{"compound": "a shorted capacitor of polar (Pca21) Hf0.5Zr0.5O2 (001) on Ti-ended TiN(111) and under Pd(111)", "system": "8 cation planes thick, ordered alloy, rock-salt TiN and fcc Pd strained to fit the film, abrupt single-domain model, polarization counted from cubic fluorite, polarized toward the top interface", "method": "r2SCAN+rVV10", "remark": "the same calculation in HSE06 missed its lab check; the top electrode is strained by up to 5.4%", "electron barrier (interface that the polarization points away from) [eV]": 1.23, "electron barrier (interface that the polarization points toward) [eV]": 3.41, "hole barrier (interface that the polarization points away from) [eV]": 3.46, "hole barrier (interface that the polarization points toward) [eV]": 1.28}
{"compound": "4H-silicon carbide", "system": "C vacancy next to an O substitutional on C, at the h site of C and the k site of C, spin moment 1 μB in charge state +1 and 0 μB in charge state 0", "method": "HSE06 hybrid DFT", "remark": "such values missed their lab check", "relaxation energy (charge +1, from the geometry of charge 0) [eV]": 0.48, "Huang Rhys factor (charge +1, from the geometry of charge 0)": 9.4, "effective phonon energy (charge +1, along the +1/0 configuration coordinate) [meV]": 45, "relaxation energy (charge 0, from the geometry of charge +1) [eV]": 0.52, "Huang Rhys factor (charge 0, from the geometry of charge +1)": 9.3, "effective phonon energy (charge 0, along the +1/0 configuration coordinate) [meV]": 51}
{"compound": "amorphous InGaZnO4", "system": "Zn atom (bonded to 4 O and 1 H; to 4 O without the defect; 2.00 Å from the defect) at an O vacancy with one H 2.2 Å away (charge -1; as H on metal; the missing O was bonded to 1 Ga and 2 Zn; the metals nearest to the vacant site are Zn at 1.6 Å, Ga at 1.7 Å, Zn at 1.7 Å, Zn at 2.7 Å and Zn at 3.3 Å)", "method": "HSE06 on r2SCAN geometries", "remark": "such values missed their lab check; a learned potential made the glass; it may ionize in a larger cell; metals trap two of the electrons, and in HSE06 such forms are almost never as stable as charge +1", "quadrupole coupling C_Q of ⁶⁷Zn [MHz]": -25.3}
{"compound": "amorphous InGaZnO_x (In/Ga/Zn molar ratio 5/1/6)", "system": "O atom (bonded to 4 In; 3.09 Å from the defect) at an O vacancy holding one H (charge +1; as H on metal; the missing O was bonded to 3 In; nearest metals In at 2.1 Å, In at 2.3 Å, In at 2.5 Å, Zn at 3.4 Å and In at 3.5 Å)", "method": "HSE06 on r2SCAN geometries", "remark": "such values missed their lab check; a learned potential made the glass", "quadrupole coupling C_Q of ¹⁷O [MHz]": 3.26}
{"compound": "monoclinic-phase HfO2(001) capacitor with Ti3AlC(001) electrodes", "system": "O atom (bonded to 2 Hf at 1.92 to 2.12 Å and 1 Mg at 1.95 Å; bonded to the added Mg; 3.4 Å into the monoclinic HfO2(001) from the electrode's outer plane) at Mg on Hf's site (2.9 Å into the monoclinic HfO2(001) from the electrode's outer plane) in a stack", "method": "PBEsol ΔSCF on r2SCAN geometries", "remark": "atoms' shifts narrowly missed their lab check; one small model of the interface; the stack's own moments are left out; the shift's zero is unsure by a few tenths of an eV", "core-level O 1s binding-energy shift (relative to the mean line 3 to 5.5 Å from the metal in the monoclinic HfO2(001) without the defect) [eV]": -0.64, "initial-state part of the O 1s shift (relative to the mean line 3 to 5.5 Å from the metal in the monoclinic HfO2(001) without the defect) [eV]": -0.70, "final-state (screening) part of the O 1s shift (relative to the mean line 3 to 5.5 Å from the metal in the monoclinic HfO2(001) without the defect) [eV]": 0.06}
{"compound": "otherwise H-covered diamond(111) surface", "system": "reaction SiH3* → SiH2* + H* (decomposition of an adsorbed fragment; the group's H moves to a surface C atom that is two bonds from its site) at two neighbouring top atoms (C-SiH3 and bare C), A_cell = 0.88 nm²", "method": "HSE06-D3(BJ)//r2SCAN+rVV10 with a ωB97M-V cluster correction", "remark": "not checked against measurements", "reaction energy [eV]": -0.45}
{"compound": "interstitial hydrogen near the interface between SiO2 and Si(001)", "system": "Δz = 0.5 Å into Si from interface 1, 2 Si bonded in the +1 state, 1 Si in the -1 state", "method": "HISS", "remark": "one site in one model; its depth differs with its charge; the same calculation in HSE06 missed its lab check", "effective correlation energy U (charge 0) [eV]": 0.22}
{"compound": "gaseous Co(vtms)(CO)2(NO)", "system": "name: dicarbonyl(nitrosyl)(vinyltrimethylsilane)cobalt", "method": "binary-encounter-Bethe (BEB) theory on Hartree-Fock orbitals with an ωB97M-V threshold", "remark": "not checked against measurements; its ionization threshold is unsure; spin-contaminated", "electron-impact ionization rate coefficient (Maxwellian electrons, kT = 2 eV) [m³/s]": 4.7e-16, "electron-impact ionization rate coefficient (Maxwellian electrons, kT = 3 eV) [m³/s]": 3.7e-15, "electron-impact ionization rate coefficient (Maxwellian electrons, kT = 5 eV) [m³/s]": 2.6e-14, "electron-impact ionization rate coefficient (Maxwellian electrons, kT = 10 eV) [m³/s]": 1.5e-13}
{"compound": "conversion of [MoO(OH)3(H2O)] to [MoO(C2H4NO2)(OH)2(H2O)] in water with uptake of C2H5NO2 and release of H2O", "system": "ligand, in any protonation state: glycinate", "method": "PBE0-D3(BJ)/SMD//B3LYP-D4 with 12 explicit outer waters", "remark": "not checked against measurements, and ωB97M-V/SMD's mean absolute error on binding constants is 2.5 log units", "log10 of the equilibrium constant at 25 °C": 0.2}
{"compound": "interstitial O near the interface of SiO2 on 4H-SiC(11-20)", "system": "0.0 Å into the amorphous SiO2 from interface 1, bonded to 3 Si at charge +2, bonded to 2 Si at charge -2", "method": "TASK", "remark": "one site in one model; a metastable level in HSE06; the defect moves or rebonds away from this site; the same calculation in HSE06 missed its lab check", "transition level above valence band of 4H-SiC (0/-1) [eV]": 2.71, "transition level above valence band of 4H-SiC (-1/-2) [eV]": 1.55}
{"compound": "OH⁻-mediated Ge–O bond cleavage in the GeF3-OSi(OH)3 cluster model of germanium silicate in aqueous solution", "system": "3 extra explicit H2O, [etchant] = 1 M, associative pathway", "method": "ωB97M-V/C-PCM//B3LYP-D4", "remark": "this method missed its lab check", "Gibbs energy of the reactant complex relative to the separated reactants (25 °C) [kJ/mol]": -33.3, "Gibbs energy of the first intermediate relative to the separated reactants (adduct, 25 °C) [kJ/mol]": -71.7, "Gibbs energy of the second intermediate relative to the separated reactants (adduct, 25 °C) [kJ/mol]": -147.3, "Gibbs energy of the third transition state relative to the separated reactants (Ge-O forms, 25 °C) [kJ/mol]": -128.4, "Gibbs energy of the third intermediate relative to the separated reactants (adduct, 25 °C) [kJ/mol]": -138.8, "Gibbs energy of the fourth intermediate relative to the separated reactants (adduct, 25 °C) [kJ/mol]": -101.5}
{"compound": "amorphous GaZnO_x (Ga/Zn = 1/1)", "system": "O atom (neighbours Ga at 1.86 Å (which has 4 O), Ga at 1.86 Å (5 O), Zn at 2.21 Å (4 O), Zn at 2.27 Å (5 O); 2.61 Å from the defect) at an O vacancy (charge +2; the missing O was bonded to 2 Ga and 1 Zn; nearest metals Zn at 1.5 Å, Ga at 2.1 Å, Ga at 2.9 Å, Zn at 3.1 Å and Ga at 3.3 Å)", "method": "r2SCAN meta-GGA", "remark": "not checked against measurements; a learned potential made the glass; includes a lasting rearrangement of the glass; without the cell's charged background, about 0.2 eV higher per unit of positive charge; with the core hole its sign may differ", "initial-state O 1s binding-energy shift (relative to its element's mean in the defect-free film) [eV]": 0.24, "initial-state O 1s binding-energy shift (relative to the same atom without the defect) [eV]": 0.56}